DFT (PBE) gives fcc cobalt (1 1 1) (d_slab = 8.0 Å) a density of states within about 0.2 eV of the Fermi level of 0.748 states/eV per atom, a spin polarisation near the Fermi level of -60.58 % and a largest spin moment on one atom of 1.758 μB.